Calculated properties

Ge2NiTa3Zr3 (#189)
functional: OFR2
remark: doubtful: it includes the strain energy of another functional's geometry
alloy formation enthalpy from the P-62m parent compounds Zr6NiGe2 and Ta6NiGe2: 110.1 meV/atom